Calculated properties

PBEsol run on Ba-Sr-Ca compound BaSr8Ca4, (100) thin film, approximately 7 Å thick, indexed in the ordered unit cell, with Eu on the outermost Ca sites finished: DOS within ~0.2 eV of E_F = 1.258 states/eV per atom, spin polarization P close to the Fermi level = 14.67 %, largest single-site spin moment (m_max) = 7.182 Bohr magnetons
PBEsol run on MgRuCoGe (magnesium ruthenium cobalt germanide) (F-43m), (1 1 0) face, t_film = 6.3 Å finished: surface energy γ = 1.74 J m-2
PBEsol run on ordered InP0.75Sb0.25 (Pmm2), silicon dopant on an indium site (next to 2 P and 2 Sb), 1 of 16 replaced finished: computed energy separation between the highest filled and lowest empty states = 0.000 eV
LDA run on rutile MgF2 (P42/mnm), (110) surface, 16.4 Å film (remark: doubtful: it includes the strain energy of another functional's geometry) finished: surface energy γ = 0.84 J m-2
PET-OMat-S (machine-learned potential) run on Sc2MnGe2 (P4/mbm) (remark: not the ground state) finished: lowest ω_opt(Γ) (< 0 if imaginary) = 95.14 cm-1
PET-MAD-S 1.6 (machine-learned potential) run on CsAu3Se2 (cesium gold selenide) (C2/m) finished: bulk elastic modulus = 13 GPa
r²SCAN run on GeSi11 (C222), bismuth dopant on a germanium site, 1 of 4 replaced finished: substitution energy = 1.68 eV
HISS run on CaSb (R3m), (11-20) surface, 9.7 Å film finished: valence band maximum below the vacuum level = 4.17 eV
r²SCAN run on Pd5Se4 (palladium selenide) (P21/c), iodine dopant on a selenium site (site 1 of 2), 1 of 16 replaced finished: DOS within ~0.4 eV of E_F = 0.444 states/eV per atom
HSE06 run on Pb4S3Se (R-3m), neutral S vacancy (site 2 of 2), 32-atom cell, from the pure elements (remark: doubtful: it includes the strain energy of another functional's geometry) finished: defect formation enthalpy ΔH_f = 2.33 eV
HISS run on Ge2HfTiO6 (R3m), (11-20) face, t_film = 11.2 Å finished: electron affinity χ = 2.36 eV
PBEsol run on Pt-Cu compound Pt4Cu (I4/m), (1 0 1) face, t_film = 9.8 Å finished: DOS within ~0.2 eV of E_F = 1.473 states/eV per atom
SOGGA11 run on β-beryllium monoxide, iron dopant on a beryllium site, 1 of 16 replaced finished: absorption edge at α = 10 μm⁻¹ = 5.498 eV, R at 589 nm = 7.855 %, refractive index at a wavelength of 589 nm = 1.779, extinction coefficient at 589 nm = 0.000, refractive index at a wavelength of 193 nm = 1.889, extinction coefficient at 193 nm = 0.189
r²SCAN run on LuCuO2 (lutetium copper oxide) (P63/mmc), neutral copper-on-lutetium antisite defect, periodic cell with 32 atoms finished: net spin magnetisation per cell = 2 Bohr magnetons, largest single-site spin moment (m_max) = 0.788 Bohr magnetons
optPBE-vdW run on Ti-Ni-Ag compound Ti4NiAg (P4/mmm) finished: DOS within ~0.4 eV of E_F = 0.816 states/eV per atom
r²SCAN run on Na2TiF6 (disodium hexafluorotitanate) (P-31m), neutral titanium-on-sodium antisite defect, periodic cell with 27 atoms finished: net spin magnetisation per cell = 3 Bohr magnetons